Simulation summary

## the gas-phase ion-pair formation e⁻ + GeCl3(NEtMe) → GeCl3⁻ + NEtMe⁺ (rearranged) + e⁻
B2GP-PLYP-D3(BJ)//ωB97X-D3(BJ) results
remark: not checked against measurements
minimum energy thermochemically required for the reaction at 0 K: 4.51 eV

## layered hexagonal (held flat) Al0.67Sc0.33N with B on 16.7% of the cation sites, stress-free, one quasi-random Al24Sc16B8N48 cell
LDA results
remark: not checked against measurements
lattice parameter a: 3.272 angstrom
unit-cell dimension along the c axis: 4.498 angstrom

## single fluorine solute atom on a substitutional site 1.4 Å below the (100) surface of molybdenum, optimized geometry has F off its nominal site
r2SCAN+rVV10 on rescaled rev-vdW-DF2 geometries results
remark: the same calculation in rev-vdW-DF2 missed its lab check on pure metals; metastable, as a structure with a displaced host atom lies over 1 eV lower
ΔE for host + HF(g) → host with F replacing one Mo + ½ H2(g) + Mo(s): 3.39 eV
seg. energy (ref. like site at depth 4.6 Å, negative favors this site): -0.75 eV

## HfAl2O5 with an amorphous structure, reaction Al-O + H2O → Al-OH + H-O of one molecule with one Al-O bond, at one 1.77 Å bond picked as typical, with the attacked Al bonded to 4 O, and the leaving O to 2 Al and 1 Hf at angles of 113° and 142° to the bond, in the product
r2SCAN+rVV10 results
remark: a learned potential made the glass; other bonds change too; the attacked bond doesn't fully break
Bader effective charge of the Al being attacked: 2.50 e
q_Bader(leaving O): -1.52 e
AIM charge on the oxygen atom from the reactant molecule: -1.50 e
transferred-H Bader charge: 0.66 e

## amorphous indium gallium zinc oxide with an atomic ratio of In:Ga:Zn = 4:2:3, In atom (bonded to 6 O; 3.69 Å from the defect) at an O vacancy holding one H (charge -1; as H on metal; the missing O was bonded to 1 In, 1 Ga and 2 Zn; nearest metals Zn at 1.6 Å, In at 2.0 Å, In at 2.2 Å, Zn at 2.3 Å and Ga at 3.0 Å)
r2SCAN results
remark: such values missed their lab check, which had only other elements; a learned potential made the glass; it may ionize in a larger cell; metals trap two of the electrons, and in HSE06 such forms are almost never as stable as charge +1; the sign means little, as η is near 1
nuclear quadrupole interaction constant C_Q(¹¹⁵In): 103 MHz
electric field gradient asymmetry parameter: 0.94

## ruthenium aluminide (RuAl) (Pm-3m), cobalt incorporated on the ruthenium sublattice
PBEsol on r2SCAN geometries results
remark: not checked against measurements
heat of solution of cobalt (references: bulk Co and bulk Ru): 0.09 eV

## aqueous [WO2Cl2(OH)(H2O)]⁻, distorted octahedral, singlet
ωB97M-V/SMD//B3LYP-D4 with no outer waters results
smallest WBI between W and a bonded Cl atom: 0.40
largest Wiberg index of any bond between tungsten and chlorine: 0.62
lowest W–oxo Wiberg bond index: 1.67
highest W–oxo Wiberg bond order: 1.69
Wiberg bond order of the W–hydroxide bond: 0.77
WBI for the W–O_water bond: 0.18

## oxygen interstitial in low-density a-InGaZnO4 with a density of 5.24 g cm⁻³, at a site where it rests at charge 0 as a peroxide ion, with O bonded to Ga at 1.87 Å, Zn at 2.11 Å, and O bonded to Ga at 1.91 Å, In at 2.54 Å
r2SCAN results
remark: a learned potential made the glass; not checked against measurements, and a related check on crystals missed; a single hole may be bound too weakly; one site in one model; a lower form of another sort isn't counted
(0/-1) defect level below the bottom of the conduction band: 0.41 eV
(0/-1) defect level above the top of the valence band: 0.84 eV

## amorphous HfO2 with 6.7 OH per nm², pinacolborane adsorbed, 1.19 nm² cell
r2SCAN+rVV10 results
remark: not checked against measurements; includes a surface proton's move; one patch of a glass that a learned potential made
E_ads of the molecule (negative = bound): -1.58 eV

## Ta3S2 (Aem2), r2SCAN-optimized geometry with lattice parameters c < a < b
HSE06 results
remark: its Fermi surface is small, so slight doping could change this greatly; it may really have a gap in this method
average Fermi velocity: 2.03 ×10⁵ m/s

## gas-phase dissociative electron attachment e⁻ + SiMe(NCO) → Si(NCO)⁻ + CH3
r2SCAN-D4//ωB97X-D3(BJ) results
remark: not checked against measurements
minimum energy thermochemically required for the reaction at 0 K: 1.47 eV

## amorphous indium gallium zinc oxide with an atomic ratio of In:Ga:Zn = 1:2:1, Zn atom (bonded to 4 O; to 5 O without the defect; 2.17 Å from the defect) at an O vacancy (charge +2; the missing O was bonded to 2 Ga and 1 Zn; nearest metals Zn at 2.2 Å, Ga at 2.3 Å, Ga at 2.6 Å, Zn at 3.3 Å and Zn at 3.5 Å)
HSE06 on r2SCAN geometries results
remark: such values missed their lab check; a learned potential made the glass
nuclear quadrupole coupling constant C_Q of ⁶⁷Zn: -27.2 MHz

## reaction 11/2 AlH3(N(CH3)3)(g) + TaCl5(g) → Al3Ta(s) + 5/2 AlHCl2(g) + 11/2 N(CH3)3(g) + 7 H2(g)
ωB97M(2) with measured sublimation enthalpies and rev-vdW-DF2's formation energy of the solid results
remark: the same calculation in ωB97M-V missed its lab check
298 K reaction enthalpy: -1.08 eV

## Si(100) 2×1 with both atoms of every dimer bearing one F, etch step H(g) → H (on its neighbour Si), with the surface's Si-Si parted (the first reaction of H• near the Si-Si back bond of (*Si)2(*SiF)SiF), surface unit cell of 1.18 nm²
r2SCAN+rVV10 results
zero-point energy correction to the reaction energy, from separated reactants to product: 0.18 eV

## Al3Sc (Pm-3m), Re on Al's site
RPBE results
remark: not checked against measurements
formation energy above that of the most favorable Re site, at the Al-rich extreme where the formation energy of a native defect falls to zero: 0.34 eV
formation energy above that of the most favorable Re site, at the Sc-rich extreme where the formation energy of a native defect falls to zero: 0.00 eV
formation energy relative to the most stable Re site, at the midpoint of the chemical potential range: 0.00 eV

## wurtzite zinc oxide (P63mc), copper incorporated on the zinc sublattice adjacent to a vacant zinc site, charge -1, spin 1, about Cs symmetry, nucleus: Zn with 4 O at 1.95 to 2.03 Å, 3.22 Å from the atom with the most spin, mean of 2 alike
r2SCAN on HSE06 geometries results
⁶⁷Zn electric quadrupole coupling e²qQ/h: 9.31 MHz
net unpaired spin inside the atomic Voronoi polyhedron: 0.007 electrons